First-principles data

At the DFT (r2SCAN) level, Nb₂MoRu (P4/mmm, tetragonal) shows a bulk modulus K of 239 GPa.
According to DFT (r2SCAN), Ca₅PdO₆ (C2/m, monoclinic) has a bulk modulus K of 124 GPa.
According to DFT (r2SCAN), Ca(HSeO₃)₂·H₂O (P1̄, triclinic) has a bulk modulus K of 33 GPa.
According to r2SCAN+rVV10, C₂₄H₁₆F₄I₂N₂ (P1̄, triclinic) has a bulk modulus K of 16 GPa.
According to DFT (r2SCAN), Ti₂V₃Mn (R3̄m, rhombohedral) has a bulk modulus K of 178 GPa.
According to DFT (r2SCAN), Au₇InAl₂ (I4/mmm, tetragonal) has a bulk modulus K of 122 GPa.
At the DFT (r2SCAN) level, La₃ScAl₂O₉ (P3̄m1, trigonal) shows a bulk modulus K of 194 GPa.
At the DFT (r2SCAN) level, Zr8N5 (P-4m2) shows a bulk modulus K of 193 GPa.
According to DFT (r2SCAN), Pd7Ga3 (C2/m) has a bulk modulus K of 168 GPa.
At the DFT (r2SCAN) level, MnPdSb₄ (P2/m, monoclinic) shows a bulk modulus K of 64 GPa.
According to DFT (r2SCAN), CoNb4S8 (P63/mmc) has a bulk modulus K of 76 GPa.
At the DFT (r2SCAN) level, La₃Nb₂N₆ (I4/mmm, tetragonal) shows a bulk modulus K of 165 GPa.
At the DFT (r2SCAN) level, Ca4Bi6O13 (Amm2) shows a bulk modulus K of 64 GPa.
According to DFT (r2SCAN), LuAuGe (P6₃mc, hexagonal) has a bulk modulus K of 107 GPa.
At the DFT (r2SCAN) level, Ta₂WFe (P4/mmm, tetragonal) shows a bulk modulus K of 223 GPa.
According to r2SCAN+U, BaCo2(PO4)2 (P21/c) has a bulk modulus K of 65 GPa.